First-principles data

Q: What does PBEsol molecular dynamics give for one impact of a neutral 50 eV Ar atom on Si(100)-(2×1):Br with one Br per dimer Si atom (incident at 30° from the normal, on a line that passes 1.79 Å from Br 2.1 Å above the top and 1.40 Å from Si at the top, slab at 0 K) (remark: not checked against measurements; one trajectory, not a mean)?
A: The maximum depth d_max of Ar below the topmost host atom (negative above it) is 0.78 Å and the maximum recoil energy E_R,max over slab atoms is 25.77 eV.

Q: What does r2SCAN molecular dynamics give for one impact of a neutral 50 eV Ar atom on amorphous SiO2 slab bearing 1.4 free OH groups per square nanometer (incident at 55° from the normal, on a line that passes 1.36 Å from O 3.6 Å below the top and 1.60 Å from O 4.2 Å below the top, slab at 0 K) (remark: one trajectory, not a mean; a learned potential made the glass)?
A: The maximum depth d_max of Ar below the topmost host atom (negative above it) is 3.45 Å, the minimum projectile–H distance along the trajectory is 2.96 Å, the minimum projectile–O distance along the trajectory is 1.45 Å and the minimum projectile–Si distance along the trajectory is 1.69 Å.

Q: What does r2SCAN molecular dynamics give for one impact of a neutral 35 eV Ar atom on bare TiN(100) surface (at normal incidence, lateral offsets 1.08 Å from N at the top and 1.12 Å from Ti 0.2 Å down from the top, surface at 0 K) (remark: one trajectory, not a mean)?
A: The maximum depth d_max of Ar below the topmost host atom (negative above it) is -0.30 Å, the minimum projectile–N distance along the trajectory is 1.72 Å, the minimum projectile–Ti distance along the trajectory is 1.60 Å, the maximum Ti recoil energy in the slab is 10.11 eV and the maximum N recoil energy in the slab is 4.29 eV.

Task: estimate the r2SCAN molecular dynamics result for one impact of a neutral 50 eV Ar atom on p(2×1)-O/Mo(110) with O at 0.5 ML in 3-fold hollow sites (0° incidence, targeted 0.1 Å from the center of the widest gap between the uppermost atoms, passing 1.57 Å from Mo at −0.1 Å and 1.60 Å from Mo at −0.1 Å relative to the top, 0 K slab) (remark: one trajectory, not a mean).
Answer: maximum depth d_max of Ar below the topmost host atom (negative above it) 0.98 Å, minimum projectile–Mo distance along the trajectory 1.47 Å, minimum projectile–O distance along the trajectory 2.54 Å, maximum Mo recoil energy in the slab 18.74 eV and maximum O recoil energy in the slab 0.82 eV

Task: estimate the r2SCAN molecular dynamics result for one impact of a neutral 50 eV Ar atom on (0001) surface of β-Si3N4 bearing 6.0 NH2 and 6.0 NH per nm², with 4.0 NH2 per nm² replaced by F (0 K slab, normal-incidence trajectory whose line lies 1.43 Å from F 0.2 Å under the top and 1.64 Å from H 0.8 Å under the top) (remark: one trajectory, not a mean).
Answer: maximum depth d_max of Ar below the topmost host atom (negative above it) 2.83 Å, minimum projectile–F distance along the trajectory 1.72 Å, minimum projectile–H distance along the trajectory 1.77 Å, minimum projectile–N distance along the trajectory 1.57 Å, minimum projectile–Si distance along the trajectory 1.59 Å and maximum Si recoil energy in the slab 6.83 eV

Task: estimate the r2SCAN molecular dynamics result for one impact of a neutral 15 eV Ar atom on pristine Ru(0001) (incidence along the surface normal, lateral distance 0.77 Å to an Ru atom at the top and 1.30 Å to an Ru atom 2.0 Å below the top, slab temperature 0 K) (remark: one trajectory, not a mean).
Answer: maximum depth d_max of Ar below the topmost host atom (negative above it) -1.28 Å, minimum projectile–Ru distance along the trajectory 1.66 Å and maximum Ru recoil energy in the slab 5.34 eV